Calculated properties

With HSE06 hybrid DFT, we obtain for Sc2YAl2N5 (R3m) (-1.5% biaxial strain in the (0001) plane) a cell length a of 3.071 angstrom, a lattice constant c of 38.30 angstrom, a mass density of 4.824 g cm⁻³, a mean NN distance of 2.163 angstrom, a minimum first-shell distance around Al of 2.092 angstrom and a longest center-to-vertex distance in the Al coordination polyhedron of 2.118 angstrom. With HSE06 hybrid DFT, we obtain for Cu₃Al (I4/mmm, No. 139) a DOS near E_F (about ±0.2 eV) of 0.249 states/eV per atom and a Fermi velocity averaged over the Fermi surface of 11.98 10⁵ m/s. Calculations on K₂NbRuO₆ (P4/mmm, No. 123) with MACE-MPA-0 (machine-learned potential) (remark: without LO-TO splitting) yield a highest optical phonon frequency at Γ of 751 cm⁻¹. Calculations on ScMnRhPt (F4̄3m, No. 216) with DFT-LDA yield a DOS near E_F (about ±0.2 eV) of 0.477 states/eV per atom, a Fermi velocity averaged over the Fermi surface of 4.053 10⁵ m/s, an electron spin polarization in an energy window around E_F of -40.38 % and a largest atomic spin magnetic moment of 3.668 μ_B.